{"compound": "MgCN2", "space_group": "R-3m", "method": "vdW-DF", "computed band gap E_g [eV]": 3.69}
{"compound": "Li3Ga", "space_group": "Fm-3m", "method": "r²SCAN-L", "computed band gap E_g [eV]": 0.00}
{"compound": "Sr4MgTe5", "space_group": "I4/mmm", "method": "AM05", "computed band gap E_g [eV]": 1.54}
{"compound": "BaCaNi", "space_group": "P21/m", "system": "+2% uniaxial strain along [100]", "method": "HSE06 hybrid DFT", "computed band gap E_g [eV]": 0.00}